First-principles data

Task: estimate the HSE06 result for a neutral native tantalum interstitial in ordered Ta1.75Nb0.25N (space group P3m1) (48-atom cell, from the pure elements) (remark: doubtful: it includes the strain energy of another functional's geometry).
Answer: E_f 9.35 eV